Calculated properties

| Formula | Space group | Case | Functional | Remark | Result |
|---|---|---|---|---|---|
| BaW2O12As2 | P2_1/c, No. 14 | - | r²SCAN | - | κ_lat along the a axis at 300 K from the phonon Boltzmann equation in r2SCAN 3.27 W m-1 K-1; lattice contribution to the thermal conductivity along b at 300 K (Boltzmann transport, r2SCAN meta-GGA) 1.59 W m-1 K-1; lattice thermal conductivity along the c axis at 300 K (BTE, r2SCAN) 2.00 W m-1 K-1; mean free path above which phonons carry half of the heat at 300 K (Boltzmann transport, r²SCAN) 15.4 nm; r2SCAN-BTE orientationally averaged lattice thermal conductivity at 300 K in the isotopically pure limit 2.28 W m-1 K-1; fractional four-phonon contribution to the inverse lifetime of heat-carrying phonons at 300 K from Boltzmann transport theory at the r2SCAN level 11.8 % |
| cadmium manganite (CdMn2O4) | I4_1/amd, No. 141 | - | r2SCAN+U | without scattering by spins | r2SCAN+U phonon thermal conductivity in the a direction at 300 K from Boltzmann transport theory 10.53 W m-1 K-1; r2SCAN+U phonon thermal conductivity in the b direction at 300 K from the Boltzmann transport equation 10.53 W m-1 K-1; phonon thermal conductivity in the c direction at 300 K from the BTE with r2SCAN+U force constants 5.39 W m-1 K-1; maximum directional κ_L at 300 K from the r2SCAN+U phonon Boltzmann transport equation 10.53 W m-1 K-1; average κ_L at 300 K without isotope scattering (r2SCAN+U, phonon BTE) 8.90 W m-1 K-1 |
| Nb3Sc11O24 | P1, No. 1 | - | r2SCAN+rVV10 | - | shear modulus of elasticity 82 GPa; tensile modulus 214 GPa |
| GaIn2P3 | I-4m2, No. 119 | - | HSE | - | calculated band gap E_g 1.59 eV |
| Al2Ir3Ti | P4/mmm, No. 123 | - | a learned potential, at 300 K with vibrations, on a structure that the potential relaxed and DFT didn't | - | MLIP atomic volume at 300 K with phonon contributions 13.89 Å^3/atom |
| CaGaTi(PO4)3 | R3c | temperature: 300 | r2SCAN+U | - | maximum directional κ_L at 300 K from the r2SCAN+U phonon Boltzmann transport equation 1.87 W m-1 K-1; average κ_L at 300 K without isotope scattering (r2SCAN+U, phonon BTE) 1.81 W m-1 K-1; 4-phonon to total scattering rate ratio τ_4ph⁻¹/τ_tot⁻¹ for heat-carrying modes (phonon BTE, r2SCAN+U, 300 K) 30.3 %; phonon mean free path at 50% cumulative lattice thermal conductivity at 300 K (BTE, r2SCAN+U) 4.9 nm; r2SCAN+U phonon thermal conductivity in the a direction at 300 K from Boltzmann transport theory 1.87 W m-1 K-1; r2SCAN+U phonon thermal conductivity in the b direction at 300 K from the Boltzmann transport equation 1.87 W m-1 K-1 |
| ZrCuSn | Pnma | - | r²SCAN | - | second-highest principal plasma energy divided by the highest 0.71; solar absorptivity of a planar surface 50 %; daylight transmittance at a film thickness of 200 nm 0.00 %; plasmonic figure of merit −ε′/ε″ at 555 nm 0.00; reflectivity at 555 nm 45 %; reflectance difference between polarizations at 555 nm 4 points |
| CuBa2F6 | Cmce, No. 64 | - | r2SCAN+U | the magnetic order is undecided | largest atom-resolved magnetic moment 0.79 Bohr magnetons; saturation magnetization 0.09 T; energy by which FM order is favored over the best competing order 0.0 meV per magnetic atom |